First-principles data

When the vanadium thallium fluoride VTl2F4 (No. 139) ((110) in-plane biaxial strain of -3%) is calculated with r²SCAN, the net spin moment is 0.43 μ_B/atom.
We ran SCAN+rVV10 on the osmium thallium bromide OsTlBr6 (No. 166) and found that its net spin moment is 0.00 μ_B/atom.
We ran HSE06 on the Y-Fe-Ru-Co compound Y4FeRuCo2 (No. 6) ((010) in-plane biaxial strain of +0.75%) (remark: doubtful: the cell isn't fully relaxed) and found that its net spin moment is 0.60 μ_B/atom.
We ran PBEsol+SOC on the potassium uranium oxide KUO3 (No. 221) and found that its net spin moment is 0.15 μ_B/atom.